PET-OMat-S (machine-learned potential) gives a (100) slab of BaSn2Zn2 in P4/nmm (9.5 Å film) a surface energy of 0.5 J m-2. PET-OMat-S (machine-learned potential) predicts that the (100) surface of CsGaS2-mC16 in C2/c (10.7 Å film) has a surface energy of 0.2 J m-2. GGA-PBE predicts that a (010) slab of GeSeSnTe in Cm (4.2 Å film) (remark: doubtful: it includes the strain energy of another functional's geometry) has a surface energy of 0.1 J m-2. r²SCAN predicts that the (100) surface of AuCuSn8 in C222 (13.3 Å film) (remark: doubtful: it includes the strain energy of another functional's geometry) has a surface energy of 0.5 J m-2. r2SCAN+D3(BJ) gives a (100) slab of Cd2Te3Zn in Imm2 (8.9 Å film) (remark: doubtful: it includes the strain energy of another functional's geometry) a surface energy of 0.4 J m-2. In the lab, AsGa (F-43m) shows a surface energy of 0.76 J/m² ((110) face, fracture surface energy). PBE+D3 gives a (11-20) slab of wurtzite AsGa (10.0 Å film) (remark: doubtful: it includes the strain energy of another functional's geometry) a surface energy of 0.7 J m-2. LDA gives a (110) slab of Na2PS3 in C2/m (5.6 Å film) (remark: doubtful: it includes the strain energy of another functional's geometry) a surface energy of 0.3 J m-2. r²SCAN gives a (110) slab of GaSnTe2 in P4/mmm (9.1 Å film) a surface energy of 0.2 J m-2. PET-OMAD-S (machine-learned potential) predicts that a (10-10) slab of Cl2KTl in P-3m1 (15.0 Å film) has a surface energy of 0.1 J m-2. When Mo (bcc, Im-3m) is measured, the mean surface energy is 2.2 J/m². GGA-PBEsol predicts that a (110) slab of Mo (11.1 Å film) has a surface energy of 3.1 J m-2. r2SCAN+D4 predicts that a (100) slab of CdKSb in P4/nmm (11.9 Å film) (remark: doubtful: it includes the strain energy of another functional's geometry) has a surface energy of 0.4 J m-2. GGA-PBEsol predicts that the (10-10) surface of AlCu in R-3m (4.8 Å film) has a surface energy of 1.2 J m-2.